Simulation summary

| compound | space group | case | method | remark | result |
|---|---|---|---|---|---|
| formation of SiHI₂* and H* from SiH₂I₂* on the Ni/Si-terminated NiSi(111) slab with Cl preadsorbed at an areal density of 6.9 nm⁻² | - | A = 1.16 nm² | harmonic transition-state theory on optB88-vdW//rev-vdW-DF2 | the same calculation in rev-vdW-DF2 missed its lab check on clean surfaces' barriers; it may split as it lands | log10 of the forward rate constant in s⁻¹ at 200 °C 2.7; log10 of the forward rate constant in s⁻¹ at 300 °C 4.5; log10 of the forward rate constant in s⁻¹ at 400 °C 5.7 |
| reaction Ir(MeCp)(chd)* → Ir(cyclo[C(CH2)CHCHCHCH])(chd)* + H* on Ir(100) | - | chd: 1,3-cyclohexadiene | harmonic transition-state theory on optB88-vdW//rev-vdW-DF2 | the same calculation in rev-vdW-DF2 missed its lab check on barriers | log10 γ at 300 °C, γ = reaction probability per gas-surface collision 0.0 |
| cubic AsGa | - | Au on the Ga site (AuGa), charge 0, spin 1, about C3v symmetry, nucleus: Ga with 4 As at 2.43 to 2.45 Å, 4.12 Å from the atom with the most spin, mean of 3 alike | PBEsol on HSE06 geometries | the ground state is unsure; sensitive to the k-mesh | spin density integrated over the atom's Voronoi cell 0.004 electrons |
| Si dangling bond (backed by two Si and one O) with added H near the interface of SiO2 on Si0.75Ge0.25(001) strained to Si | - | in the Si₀.₇₅Ge₀.₂₅, 0.8 Å away from interface 2 | HSE06 hybrid DFT | one site in one model; a lower structure may be missing; this method missed its lab check | binding energy E_b referenced to an isolated H atom, positive for a bound state, with the defect charge unchanged at 0 3.33 eV; H binding energy E_b (free-atom reference, E_F at the Si₀.₇₅Ge₀.₂₅ VBM, positive = bound) 3.02 eV; BE w.r.t. free H atom (positive = bound, midgap E_F in Si₀.₇₅Ge₀.₂₅) 3.33 eV; E_b vs. free H atom (E_F = E_c of Si₀.₇₅Ge₀.₂₅, > 0 if bound) 3.33 eV |
| reaction of aqueous [HfCl₃(H₂O)₄]⁺ with Cl⁻ yielding dissolved [HfCl₄(H₂O)₂] plus 2 H₂O | - | - | LC-ωPBE-D3(BJ)/SMD//B3LYP-D4 with no outer waters | the same calculation in ωB97M-V/SMD missed its lab check; the method's mean absolute error on like measurements is 10.4 log units | log₁₀ K_bind (25 °C) 10.2 |
| a-Ga₂O₃ | - | O atom (bonded to 3 Ga; 3.32 Å from the defect) at interstitial H (charge -1; as H on metal; nearest metals Ga at 1.5 Å, Ga at 2.5 Å, Ga at 2.8 Å, Ga at 3.2 Å and Ga at 3.4 Å) | r2SCAN meta-GGA | such values missed their lab check; a learned potential made the glass; usually not the lowest form at this charge | nuclear quadrupole coupling constant C_Q of ¹⁷O 5.91 MHz; EFG asymmetry parameter η 0.39 |
| NiCl* + * → Ni* + Cl* on Al-terminated Ni₂Al₃(10-11), with * a surface site | - | - | optB88-vdW//rev-vdW-DF2 | the same calculation in rev-vdW-DF2 missed its lab check | E_a from the adsorbed reactant 0.31 eV |
| aqueous acid hydrolysis (H₃O⁺) of the Si-O bond joining Si(CH₂Cl)(CH₃)₂ and OSiH₃ in a silylated-oxide or low-k-film cluster model | - | microsolvated by 3 additional H2O, c(etchant) = 1 mol/L, direct path without an adduct | LC-ωPBE-D3(BJ)/SMD//B3LYP-D4 | this method missed its lab check; probably too high, as the hydronium must stay beside the bond | ΔG of the reactant complex vs. separated reactants (25 °C) 34.3 kJ/mol; free energy of the activated complex relative to the isolated reactants, new Si-O bond forming as an old Si-O bond breaks with H transfer, 25 °C 99.0 kJ/mol; Gibbs free energy change from the separated reactants to the product complex at 25 °C 52.9 kJ/mol |
| monoclinic ZrO2 | P21/c | Hf on Zr's site next to N on O's site, charge +2, spin 1/2, on the O site with 3 Zr at a mean 2.09 Å, about C1 symmetry, nucleus: Zr with 7 O at 2.03 to 2.29 Å, 3.12 Å from the atom with the most spin | PBEsol on HSE06 geometries | - | ⁹¹Zr nuclear quadrupole coupling constant (NQCC) -34.2 MHz; spin density integrated over the atom's Voronoi cell 0.014 electrons |
| bare Rh(111) | - | ordered monolayer of the phosphonic acid C6H6F9O3P (R-PO(OH)2 → RPO3H* + ½ H2, R = 1H,1H,2H,2H-perfluorohexyl) | optB88-vdW on rev-vdW-DF2 geometries | this kind of calculation missed its lab check | packing density with the lowest energy per molecule among 2.3, 2.68 and 3.22 3.22 molecules/nm² |
| diffusion of the pair of substitutional Zn and a vacancy on Ni sites in bulk CsCl-type NiAl | - | - | RPBE | not checked against measurements | energy barrier for migration 2.41 eV |
| amorphous InGaZnO_x (In/Ga/Zn molar ratio 3/2/1) | - | In atom (bonded to 6 O; 2.89 Å from the defect) at interstitial H (charge +1; as a hydroxyl; nearest metals Ga at 2.4 Å, Zn at 2.4 Å, Zn at 2.6 Å, In at 2.6 Å and In at 2.7 Å) | HSE06 on r²SCAN geometries | such values missed their lab check, which had only other elements; a learned potential made the glass | ¹¹⁵In quadrupolar coupling constant C_Q 158 MHz |
| SiH₂Cl–Cl bond-breaking step SiH₂Cl₂* → SiH₂Cl* + Cl* on Si-terminated NiSi₂(111) with 5.2 CH₂CHCH₂ nm⁻² preadsorbed | - | A = 1.15 nm² | harmonic transition-state theory on RPBE//rev-vdW-DF2 | the surface itself rearranges; the layer has a lower arrangement that the search missed; the layer rearranges into a higher form than its reference, and a lower one may exist; the search may have missed a lower arrangement of the layer; the barrier may be too low, as DFT didn't follow the whole path; the reactant is unbound in this method, so this means little | log10 of the forward rate constant in s⁻¹ at 200 °C -9.0; log10 of the forward rate constant in s⁻¹ at 300 °C -5.1; log10 of the forward rate constant in s⁻¹ at 400 °C -2.4 |
| F-terminated m-HfO₂(-111) (18.3 F nm⁻²) | - | surface Hf atom (bonded to 4 F and 4 O; 2.2 Å below the adsorbate-free surface's top heavy atom) beside intact adsorbed MoF6, adsorbate coverage of 0.76 per nm² | PBEsol ΔSCF on r²SCAN+rVV10 geometries | its lab check passed, but had no case like this; the surface is metastable, as it has a lower form; its calibration, in a metal, may not carry over; a bond of the surface opens; less sure for a transition metal in a compound | binding energy E_b of the hafnium 4f7/2 level with respect to the vacuum level of the surface without adsorbates (calibrated to one measured line) 24.25 eV |
| zinc-blende GeSi | F-43m, No. 216 | Ga–Ga complex (GaSi–GaSi), an ordered alloy, charge -1, spin 1/2, about C2v symmetry, nucleus: Si with 4 Ge at 2.40 Å, 9.92 Å from the atom with the most spin, mean of 2 alike | r²SCAN on HSE06 geometries | the cell is far too small for this state; the isotropic part lacks core polarization | ²⁹Si isotropic hf coupling (A_xx + A_yy + A_zz)/3 -2.70 MHz; axial component b of the ²⁹Si hyperfine tensor (A∥ = a + 2b) -1.77 MHz |
| surface reaction OH(a) → H(a) + O(a) over Si-terminated Mo₃Si(110) precovered by O at 11.8 per nm² | - | A = 1.35 nm² | rev-vdW-DF2 | this method missed its lab check on clean surfaces' barriers; the surface itself rearranges; the layer has a lower arrangement that the search missed; the layer rearranges into a higher form than its reference, and a lower one may exist | E_a from the adsorbed reactant 1.43 eV |
| amorphous In-Ga oxide (In:Ga = 1:2) | - | O atom (bonded to 2 In and 1 Ga at 1.81 to 2.20 Å), defect-free, quenched sample 6 | r²SCAN with semicore states | such values missed their lab check; a learned potential made the glass | nuclear quadrupole coupling constant C_Q of ¹⁷O 5.56 MHz |
| otherwise H-covered Si(001)-2×1 | - | band of the rock of GeH3 bonded to Si (mixed with the motion of the slab's own bonds; 2 modes per cell) at the reacting site after the step Ge2H6(g) → GeH3* + GeH3* (at the two atoms of one dimer (bare Si and bare Sn)), 2.4 nm² cell | DFT (PBEsol) | not checked against measurements; the product may have lower forms; rough, from few k-points | integrated IR absorption intensity per cell, summed over both in-plane polarisations 6.6 km/mol |
| a-In-Zn-O (cation ratio In:Zn = 1:3) | - | O atom (bonded to 1 In and 3 Zn; 2.73 Å from the defect) at an O vacancy holding one H (charge -1; as H on metal; the missing O was bonded to 1 In and 3 Zn; nearest metals Zn at 1.9 Å, Zn at 2.0 Å, Zn at 2.1 Å, In at 2.2 Å and Zn at 3.1 Å) | HSE06 on r²SCAN geometries | such values missed their lab check; a learned potential made the glass; it may ionize in a larger cell; metals trap two of the electrons, and in HSE06 such forms are almost never as stable as charge +1 | nuclear quadrupole coupling constant C_Q of ¹⁷O -2.24 MHz |
| Ta(110) with a terrace Br coverage of 3.3 nm⁻² | - | etch step *TaBr2 + *Br → TaBr3(g) (the Ta is an adatom, and takes Br from the terrace), cell area 1.23 nm² | rev-vdW-DF2//r²SCAN+rVV10 | not checked against measurements; other bonds change too | activation energy E_a 0.81 eV; energy barrier of the back reaction from an intermediate 0.33 eV |
| an Al vacancy near the interface of SiO2 on the polar faces of Al0.25Ga0.75N | - | 5.8 Å into the Al0.25Ga0.75N from interface 1, the metal face, (0001), of Al0.25Ga0.75N against SiO2, at a site bonded to 4 N | r2SCAN meta-GGA | one site in one model; not converged with the cell's size; an unsure charge correction; the same calculation in HSE06 missed its lab check | thermodynamic charge transition level ε(-2/-3) referenced to the Al₀.₂₅Ga₀.₇₅N valence band maximum 1.80 eV |
| Ga_Hf defect near the interface between amorphous HfO₂ and the amorphous InGa₃Zn₂O₈ beneath it | - | z = 1.9 Å into a-HfO₂ (z = 0 at interface 1), bonding neighbors: 6 O | TASK | one site in one model; a metastable level in HSE06; the same calculation in HSE06 missed its lab check | defect level (0/-1) above E_V of a-InGa₃Zn₂O₈ 0.68 eV |
| wurtzite CdS | P63mc | interstitial Ag, in the growth that favours it most, with chemical potentials relative to the elements of 0 eV for Ag | r²SCAN+rVV10 with HSE06 band edges + a hydrogenic model with r²SCAN's band mass | a lower state may be missing; not checked against measurements | formation energy at the VBM for charge state 0 1.84 eV |
| a 5-atom Zn cluster on bare InP(110) | - | unreacted with the surface | rev-vdW-DF2 | the same calculation in r2SCAN+rVV10 missed its lab check; the flat form isn't level | heaped or upright minus flat-lying energy difference 0.20 eV |